With DFT (r2SCAN), we obtain for CaIn2Si2 (P4mm, No. 99) (ε_biax = -1% in the (001) plane) a ΔE vs. the undeformed cell of 1.878 meV per atom and a direction-averaged in-plane stress σ_ip (positive for tension) of -1.120 GPa.